Calculated properties

At the rev-vdW-DF2 level, CH3NCH2 adspecies on the Si termination of Mo3Si(110) shows a zero-point energy change on adsorption of 0.06 eV, a net Bader charge on the adsorbate of -1.05 e, a work function change on adsorption (one adsorbate per 1.35 nm²) of -0.32 eV and a highest harmonic wavenumber of the adsorbate of 3005 cm-1.

According to rev-vdW-DF2, CH3NCH2 adsorbed on Ni/Si-terminated NiSi(111) has a zero-point energy change on adsorption of 0.08 eV, a net Bader charge on the adsorbate of -1.38 e, a work function change on adsorption (one adsorbate per 1.16 nm²) of -0.68 eV and a highest harmonic wavenumber of the adsorbate of 3016 cm-1.

At the rev-vdW-DF2 level, Al(hfac)(CH3)2 adsorbed on Rh(211) (hfac: hexafluoroacetylacetonate) (remark: some starts fell apart, so it may be short-lived) shows a zero-point energy change on adsorption of -0.1 eV, a net Bader charge on the adsorbate of 0.08 e, a work function change on adsorption (one adsorbate per 1.78 nm²) of 0.02 eV and a highest harmonic wavenumber of the adsorbate of 3039 cm-1.

At the rev-vdW-DF2 level, AlCl adsorbed on Cu(111) shows a zero-point energy change on adsorption of 0.04 eV, a net Bader charge on the adsorbate of 0.79 e, a work function change on adsorption (one adsorbate per 0.9 nm²) of 0.23 eV and a highest harmonic wavenumber of the adsorbate of 557 cm-1.

According to rev-vdW-DF2, O2 adsorbed on Al/Co-terminated CoAl(110) (remark: some starts fell apart, so it may be short-lived) has a zero-point energy change on adsorption of 0.03 eV, a net Bader charge on the adsorbate of -1.37 e, a work function change on adsorption (one adsorbate per 0.91 nm²) of 0.47 eV and a highest harmonic wavenumber of the adsorbate of 578 cm-1.

At the rev-vdW-DF2 level, Ru(dmpd)2 adsorbed on Ru(10-15) (dmpd: 2,4-dimethylpentadienyl) (remark: some starts fell apart, so it may be short-lived) shows a zero-point energy change on adsorption of -0.27 eV, a net Bader charge on the adsorbate of -0.94 e, a work function change on adsorption (one adsorbate per 1.69 nm²) of -0.90 eV and a highest harmonic wavenumber of the adsorbate of 3102 cm-1.

At the rev-vdW-DF2 level, SiO on Co/Si-terminated CoSi(100) shows a zero-point energy change on adsorption of 0.05 eV, a net Bader charge on the adsorbate of -0.54 e, a work function change on adsorption (one adsorbate per 1.17 nm²) of 0.14 eV and a highest harmonic wavenumber of the adsorbate of 738 cm-1.

At the rev-vdW-DF2 level, AlHI2 adsorbed on Mo(110) (remark: a bond is so stretched that an adsorbate may be little more than its pieces; some starts fell apart, so it may be short-lived) shows a zero-point energy change on adsorption of 0 eV, a net Bader charge on the adsorbate of -0.40 e, a work function change on adsorption (one adsorbate per 1.12 nm²) of -0.36 eV and a highest harmonic wavenumber of the adsorbate of 1837 cm-1.